DFT results

[MS-PBEl] GeSb7Ti4 (Pm, #6), neutral V_Sb defect (site 3 of 7), 24 atoms per supercell: density of electronic states g(E) within roughly 0.4 eV on either side of the Fermi level = 0.536 states/eV per atom
[DFT (PBEsol)] As3TeY4 (P6_3/mmc, #194), Cl_Te defect, substitution level 1/6: substitutional energy = 0.09 eV
[r2SCAN meta-GGA] In3Zr (I4/mmm, #139), (100) surface, slab thickness = 10.6 Å: calculated energy gap = 0.00 eV
[r2SCAN meta-GGA] Ga2InP3 (P3m1, #156), Cd_Ga defect (site 3 of 4), substitution level 1/12 (remark: doubtful): substitutional energy = 1.38 eV